DFT results

HISS gives InAl4As4Sb (R3m) a computed smallest direct gap of 1.688 eV and a harmonic mean of the directional hole effective masses of 0.272 mₑ. DFT-LDA predicts that hexagonal FrPbCO₃F (P6̄m2, No. 187) has a computed smallest direct gap of 3.206 eV. HSE06 hybrid DFT gives a (112̄0) slab of trigonal Ba₂CdZnO₂S₂ (P3m1, No. 156) (t_film = 6.1 Å) a computed smallest direct gap of 3.298 eV. r2SCAN meta-GGA gives a (110) slab of monoclinic Pb₂CdSeTe₂ (C2/m, No. 12) (t_film = 12.5 Å) a computed smallest direct gap of 1.324 eV.